DFT results

HSE06 predicts that Zr on Mg's site in MgAl2O4 spinel in Fd-3m has a ZPL energy for hole capture by the +1 charge state of 5.26 eV, a Franck–Condon shift for hole capture at charge +1 of 1.23 eV, an avg. phonon energy (h⁺ capture at q = +1) of 91 meV, a S (Huang–Rhys, lower bound) for h⁺ capture at q = +1 of 13.4, a classical activation energy for non-radiative capture of a hole by the defect with charge +1 of 3.31 eV and an emission maximum assuming radiative hole capture by a center of charge +1 of 4.03 eV.

HSE06 gives Bi on the Zn site (BiZn) in MgZn7Se8 in F-43m (ordered compound, not a random alloy, Wyckoff site 4b, 4 × Se at d_avg = 2.47 Å) a ZPL energy for hole capture by the 0 charge state of 2.12 eV, a Franck–Condon shift for hole capture at charge 0 of 0.67 eV, an avg. phonon energy (h⁺ capture at q = 0) of 14 meV, a S (Huang–Rhys, lower bound) for h⁺ capture at q = 0 of 48.3, a classical activation energy for non-radiative capture of a hole by the defect with charge 0 of 0.79 eV and an emission maximum assuming radiative hole capture by a center of charge 0 of 1.45 eV.

DD-RSH-CAM predicts that K incorporated on the Zn sublattice in ordered ZnSe₀.₂₅S₀.₇₅ in P4̄3m, cubic (ordered alloy) (remark: a lower state may be missing; a charge may not be stable; this method missed its lab check on levels) has a no-phonon line energy for electron trapping by the defect in charge state 0 of 2.86 eV, a lattice reorganization energy λ (e⁻ capture, initial q = 0) of 0.42 eV, an average vibrational quantum for electron capture by a centre of charge 0 of 24 meV, a classical barrier for electron capture by multiphonon emission at a center of charge 0 of 3.53 eV, a vertical emission energy for radiative electron capture by the 0 state of 2.44 eV and a photoluminescence linewidth at room temperature for recombination of a conduction-band electron with the defect in charge state 0 of 0.36 eV.

DD-RSH-CAM gives Cr on the Zn site (CrZn) in MgZn3Se4 in P-43m (ordered alloy) (remark: this method missed its lab check on levels) a no-phonon line energy for electron trapping by the defect in charge state +1 of 2.86 eV, a lattice reorganization energy λ (e⁻ capture, initial q = +1) of 0.49 eV, an average vibrational quantum for electron capture by a centre of charge +1 of 26 meV, a HR factor S, lower limit (e⁻ capture, charge state +1) of 18.7, a classical barrier for electron capture by multiphonon emission at a center of charge +1 of 2.89 eV and a vertical emission energy for radiative electron capture by the +1 state of 2.37 eV.

DD-RSH-CAM gives P on the O site (PO) in MgZnO2 in Pmc2_1 (ordered alloy, 2a site coordinated by 2 Mg and 2 Zn at an average distance of 1.98 Å) (remark: this method missed its lab check on levels) a ZPL energy for hole capture by the -1 charge state of 4.07 eV, a Franck–Condon shift for hole capture at charge -1 of 0.85 eV, an avg. phonon energy (h⁺ capture at q = -1) of 57 meV, a S (Huang–Rhys, lower bound) for h⁺ capture at q = -1 of 15.0, a classical activation energy for non-radiative capture of a hole by the defect with charge -1 of 3.03 eV and an emission maximum assuming radiative hole capture by a center of charge -1 of 3.22 eV.

HSE06 gives vanadium on the Sb site in antimonselite (antimony triselenide) (Wyckoff 4c, CN = 5 (Se), d_avg = 2.84 Å) (remark: this method missed its lab check on levels) a no-phonon line energy for electron trapping by the defect in charge state 0 of 0.76 eV, a lattice reorganization energy λ (e⁻ capture, initial q = 0) of 0.45 eV, an average vibrational quantum for electron capture by a centre of charge 0 of 22 meV, a HR factor S, lower limit (e⁻ capture, charge state 0) of 20.3 and a classical barrier for electron capture by multiphonon emission at a center of charge 0 of 0.05 eV.

HSE06 predicts that Co on the Ta site (CoTa) in B-tantala (remark: this method missed its lab check on levels) has a ZPL energy for hole capture by the -3 charge state of 2.46 eV, a Franck–Condon shift for hole capture at charge -3 of 0.85 eV, an avg. phonon energy (h⁺ capture at q = -3) of 87 meV, a S (Huang–Rhys, lower bound) for h⁺ capture at q = -3 of 9.8, a classical activation energy for non-radiative capture of a hole by the defect with charge -3 of 0.76 eV and an emission maximum assuming radiative hole capture by a center of charge -3 of 1.61 eV.

r2SCAN+rVV10 with HSE06 band edges predicts that Ta on Al's site in GaAlSb2 in P-4m2 (an ordered alloy) has a no-phonon line energy for electron trapping by the defect in charge state +1 of 0.80 eV, a lattice reorganization energy λ (e⁻ capture, initial q = +1) of 0.06 eV and a photoluminescence linewidth at room temperature for recombination of a conduction-band electron with the defect in charge state +1 of 0.13 eV.

r2SCAN with HSE06 band edges predicts that Cl on the As site (ClAs) in luzonite-type Ga3AlAs4 (ordered alloy) has a ZPL energy for hole capture by the 0 charge state of 1.04 eV, a Franck–Condon shift for hole capture at charge 0 of 1.17 eV and a classical activation energy for non-radiative capture of a hole by the defect with charge 0 of 0.00 eV.

r2SCAN with HSE06 band edges predicts that Pd on Si's site in HfSiO4 in I41/amd has a ZPL energy for hole capture by the -2 charge state of 3.84 eV, a Franck–Condon shift for hole capture at charge -2 of 0.98 eV, an avg. phonon energy (h⁺ capture at q = -2) of 66 meV, a S (Huang–Rhys, lower bound) for h⁺ capture at q = -2 of 14.7, a classical activation energy for non-radiative capture of a hole by the defect with charge -2 of 2.10 eV and an emission bandwidth at room temperature for hole capture by a center of charge -2 of 0.65 eV.

HSE06 gives Fe in an interstitial position (Fe(i)) in 2H-molybdenum diselenide (remark: a lower state may be missing; this method missed its lab check on levels) a no-phonon line energy for electron trapping by the defect in charge state +2 of 0.94 eV, a lattice reorganization energy λ (e⁻ capture, initial q = +2) of 0.02 eV, a vertical emission energy for radiative electron capture by the +2 state of 0.92 eV and a photoluminescence linewidth at room temperature for recombination of a conduction-band electron with the defect in charge state +2 of 0.07 eV.

DD-RSH-CAM gives Ni in an interstitial position (Ni(i)) in Al4Sb3As in P-43m (ordered alloy) (remark: a lower state may be missing; this method missed its lab check on levels) a no-phonon line energy for electron trapping by the defect in charge state +2 of 1.04 eV, a lattice reorganization energy λ (e⁻ capture, initial q = +2) of 0.09 eV, a vertical emission energy for radiative electron capture by the +2 state of 0.95 eV and a photoluminescence linewidth at room temperature for recombination of a conduction-band electron with the defect in charge state +2 of 0.16 eV.